First-principles data

1. MgO (space group P4₂/mnm), [001] axis strained uniaxially by +2%: rigid-ion Morse (force field) E_strain 1.013 meV per atom, stress along the uniaxial loading direction (positive for tension) 1.254 GPa
2. Pd₂BC₂ (space group I4/mmm): DFT (PBE) formation energy per atom 0.76 eV atom⁻¹
3. TiVI₆ (space group P-31m): DFT-LDA magnetic moment per atom 0.29 μB/atom
4. Ca₂TiSnO₆ (space group P4/mmm): r2SCAN+rVV10 directionally averaged hole effective mass (harmonic mean) 1.171 m₀